Computed values

compound & symmetry & system & functional & remark & result \\
\hline
CdInPS & R3m & hole carriers & r2SCAN with spin–orbit coupling & - & 600 K Seebeck coefficient when doped to 1e+18 carriers per cubic centimeter 600 uV/K; 600 K Seebeck coefficient when doped to 1e+19 carriers per cubic centimeter 404 uV/K; 600 K Seebeck coefficient when doped to 1e+20 carriers per cubic centimeter 221 uV/K; 600 K Seebeck coefficient when doped to 1e+21 carriers per cubic centimeter 86 uV/K \\
SrBiO$_2$I & Cmcm & at 300 K & r2SCAN meta-GGA & - & a-axis lattice thermal conductivity 3.4 W/m·K; lattice thermal conductivity κ$_l$ in the b direction 1.1 W/m·K; phonon thermal conductivity parallel to c 5.1 W/m·K \\
SiS2-type BeCl$_2$ & - & - & r2SCAN+rVV10 & without LO-TO splitting & highest optical phonon frequency at Γ 694 cm⁻¹ \\
G-phase Nb$_6$Co$_{16}$Si$_7$ & - & - & r2SCAN meta-GGA & - & per-axis rms displacement of Nb atoms from equilibrium at 0 K 0.035 angstrom; per-axis rms displacement of Co atoms from equilibrium at 0 K 0.037 angstrom; per-axis rms displacement of Si atoms from equilibrium at 0 K 0.044 angstrom \\
Bi(SO$_4$)F & C2/m & - & r2SCAN meta-GGA & without LO-TO splitting & highest optical phonon frequency at Γ 1210 cm⁻¹ \\
CsMnS3 & P-1 & - & r2SCAN+rVV10 & - & phonon band center 183 cm⁻¹; Debye temperature from the mean phonon frequency 351 K; widest gap in the phonon density of states 63 cm⁻¹; vibrational zero-point energy 34.0 meV/atom; specific heat c$_v$ at 298 K 0.403 kJ/(kg K) \\
HgVO3 & P-1 & electrons & r2SCAN with spin–orbit coupling & - & 300 K Seebeck coefficient when doped to 1e+18 carriers per cubic centimeter -632 uV/K; 300 K Seebeck coefficient when doped to 1e+19 carriers per cubic centimeter -435 uV/K; 300 K Seebeck coefficient when doped to 1e+20 carriers per cubic centimeter -242 uV/K; 300 K Seebeck coefficient when doped to 1e+21 carriers per cubic centimeter -87 uV/K \\
LaFeIrO$_6$ & P312 & - & r2SCAN+U and HSE06 & signs depend on the cell's orientation & piezoelectric matrix element e$_{14}$ (stress-charge form) -0.56 C m⁻²; piezoelectric matrix element e$_{22}$ (stress-charge form) 0.07 C m⁻² \\
SrSbAsO6 & P312 & - & r2SCAN meta-GGA & - & highest polar LO phonon frequency 728 cm⁻¹ \\
CaCu$_2$F$_8$ & I422 & - & r2SCAN meta-GGA & - & volume 13 Å^3/atom \\
NaLiNi(PO$_4$)F & P2$_1$/c & at 300 K & r2SCAN+U & - & phononic part of the thermal conductivity 2.4 W/m·K; monoisotopic lattice thermal conductivity 2.4 W/m·K; κ$_L$ at 100 nm grain size 2.1 W/m·K; thermal diffusivity due to phonons 0.85 mm²/s; volumetric heat capacity at constant volume 2.82 MJ/(m³ K); specific-heat-weighted anharmonic phonon linewidth in percent of frequency 3.2 \\
LaPt$_2$B & P6$_2$22 & - & r2SCAN meta-GGA & - & linear thermal expansion coefficient α$_a$ at 300 K 10.2 ppm/°C; α$_b$ (300 K) 10.2 ppm/°C; axial thermal expansivity α$_c$ at 300 K 8.0 ppm/°C \\